## amorphous InGaZnO4 (cooled at 3 K/ps), Ga atom (bonded to 5 O at 1.86 to 2.00 Å), defect-free, quenched sample 6
HSE06 on r²SCAN geometries results
remark: such values missed their lab check; a learned potential made the glass
C_Q (e²qQ/h) of ⁷¹Ga: -7.0 MHz

## amorphous Ga2O3 (a-Ga2O3), O atom (neighbours Ga at 1.84 Å (which has 4 O), Ga at 1.85 Å (4 O), Ga at 2.11 Å (6 O); 3.77 Å from the defect) at an O vacancy (charge +2; the missing O was bonded to 3 Ga; nearest metals Ga at 1.6 Å, Ga at 2.5 Å, Ga at 2.7 Å, Ga at 3.2 Å and Ga at 3.3 Å), broadened by 1 eV, energy scale aligned to the experimental peak of ZnO
r²SCAN with a full core hole results
remark: not checked against measurements; a learned potential made the glass
X-ray absorption cross-section σ at O K-edge peak 1 of 4: 0.88 Mb
maximum cross-section σ_max of O K-edge absorption peak 2 of 4: 1.16 Mb
photoabsorption cross-section σ at the 3rd of 4 O K-edge peaks: 0.80 Mb
σ_peak (O K-edge, peak 4 of 4): 0.42 Mb

## tetragonal SrTiO3, Ag on the Ti site, charge -2, spin 1/2, about Ci symmetry, nucleus: O with 1 Ti at 1.76 Å, 1 Ag at 2.24 Å and 3 Sr at 2.50 to 3.01 Å, 2.24 Å from the atom with the most spin, mean of 2 alike
r²SCAN on HSE06 geometries results
remark: some of the distortion may be the host's own
¹⁷O CQ: -1.07 MHz
net unpaired spin inside the atomic Voronoi polyhedron: 0.011 electrons

## the aqueous oxidation of the Si-H bond of SiH(GeH3)(OH)-H (a cluster model of SiGe) by HO2⁻, 3 further explicit waters, etchant at 1 mol/L, multistep oxidation
LC-ωPBE-D3(BJ)/SMD//B3LYP-D4 results
remark: this method missed its lab check
Gibbs free energy of activation ΔG‡ at 25 °C for the greatest climb from the reactants or any previously reached minimum: 87.6 kJ mol⁻¹
log10(k_Eyring/s⁻¹) per bond at 25 °C with 1 mol/L etchant: -2.5

## gas-phase dissociative electron attachment e⁻ + Y(NHMe)3 → Y(NHMe)2 + NHMe⁻
B2GP-PLYP-D3(BJ)//ωB97X-D3(BJ) results
remark: not checked against measurements
thermodynamic threshold energy at 0 K: 3.42 eV

## substitutional zinc (Zn_Hf) near the interface in an amorphous HfO2-on-InGa3Zn2O8 stack, both layers amorphous, 1.7 Å from interface 1 in a-HfO2, coordinated by 6 O
HSE06 results
remark: one site in one model
net spin magnetic moment in charge state -1: 1 μB
Zn–O bond length, the shortest bond of the Zn atom, in charge state -1: 1.972 Å
q_IAO(Zn), charge state -1: 1.51 e
max. Hirshfeld spin per atom (O, q = -1): 0.71 μB

## MoN in Pnma, No. 62, Fe_i migration, b < c < a
RPBE on r²SCAN geometries results
remark: not checked against measurements; the perfect host can distort, which makes this less sure
diffusion barrier along [010]: 3.56 eV
upper limit on the migration energy for diffusion in all three dimensions: 3.93 eV
dissolution energy of Fe at the rate-limiting saddle point (reference: bulk iron): 7.00 eV

## supported Nb_5 cluster on a single layer of MoTe2, minimum-energy surface-parallel geometry
r²SCAN+rVV10 results
remark: the flat form isn't level
shortest intracluster Nb–Nb distance: 2.30 Å
min. distance to a surface tellurium atom: 2.69 Å
Σq_Bader over the cluster atoms: 1.26 e
Hirshfeld-partitioned net spin moment on the supported cluster: 0.9 μB
adhesion energy of the cluster to the support, without cluster relaxation energy (positive = attractive): 4.94 eV

## ZrSi2 in Cmcm, No. 63, Cl_i migration, minimum-energy state with Cl replacing and expelling an Si atom, at the highest saddle for diffusion within the (010) plane, 2 Zr and 8 Si around Cl, displaced host Si
r2SCAN results
minimum Cl-Zr distance: 2.56 Å
minimum Cl-Si distance: 2.73 Å
d(Cl–V_Si) with the vacancy at the nearest ideal Si site: 1.04 Å

## ordered Hf0.5Zr0.5O2 in Pc, No. 7, O self-interstitial adjacent to W on the Hf site, polar orthorhombic phase, Hf and Zr in alternate (001) planes, charge -2, spin 1, about C1 symmetry, nucleus: O with 1 W at 2.08 Å, 2 Zr at 2.13 to 2.30 Å and 1 Hf at 2.24 Å, 2.08 Å from the atom with the most spin
PBEsol on HSE06 geometries results
isotropic ¹⁷O hyperfine constant A_iso: 0.01 MHz
anisotropic ¹⁷O hyperfine coupling constant b (A∥ = a + 2b): 2.57 MHz
¹⁷O CQ: -2.69 MHz
net unpaired spin inside the atomic Voronoi polyhedron: 0.069 electrons

## OH(ads) on the clean (001) surface of tetragonal W2N isotypic with β-Mo2N, adsorbed without dissociation, 0.68/nm²
r²SCAN+rVV10 results
remark: the clean slab may have lower forms; the surface is metastable, as it has a lower form; a bond of the surface opens
length of the shortest adsorbate-to-surface O-W bond: 2.17 Å
largest change in oxygen-hydrogen bond length on adsorption: -0.006 Å

## fifth transition state in the aqueous cleavage of the Si-Si bond of SiH(NH2)2-SiH3 (a cluster model of silicon-rich nitride) by water, 3 further explicit waters, in pure water, associative path; at this point: H transfer
ωB97M-V/SMD//B3LYP-D4 results
intrinsic atomic orbital (IAO) charge on the Si center: 1.57 e
leaving Si atom charge (IAO): -0.03 e

## beta-Si3N4, O interstitial defect adjacent to Hf on the Si site, charge 0, atom: Hf with 5 N at 1.99 to 2.77 Å and 1 O at 2.03 Å, part of the defect
PBEsol ΔSCF on r²SCAN geometries results
remark: such values missed their lab check, which had only other elements; the frozen core may make Hf's shifts 10 to 20% too large
Hf 4f core-level binding energy shift relative to substitutional Hf on the Si site in charge state 0: -0.06 eV

## the second transition state in the aqueous cleavage of the Al-N bond of AlCl2(H2O)-NHAl(OH)2(H2O) (a cluster model of AlN) by HF with H3O⁺, 3 further explicit waters, etchant at 1 mol/L, its parts already together, a path on which the metal first binds the new group; at this point: Al-N breaks
B3LYP-D4/C-PCM results
distance between the central Al and the leaving N: 3.223 Å
magnitude of the unstable-mode frequency: 72 cm-1

## reaction Ru(CO)4* → Ru(CO)3* + CO* on Ru/Si-terminated CsCl-type RuSi(110) precovered with 3.1 N(CH3)2 per nm², A = 0.97 nm²
r²SCAN+rVV10//rev-vdW-DF2 results
remark: the same calculation in rev-vdW-DF2 missed its lab check on clean surfaces' barriers; the surface itself rearranges
Ea from the adsorbed reactant: 0.91 eV
transition-state energy relative to the gas-phase reactant: -2.90 eV

## aqueous cleavage of the Si-Si bond of SiH(NH2)2-SiH3 (a cluster model of silicon-rich nitride) by F⁻, extra explicit waters: 3, etchant: 1 M, mechanism: associative
ωB97M-V/C-PCM//B3LYP-D4 results
remark: this method missed its lab check; the change with temperature is unreliable
log10(k_Eyring/s⁻¹) per bond at 80 °C with 1 mol/L etchant: 3.6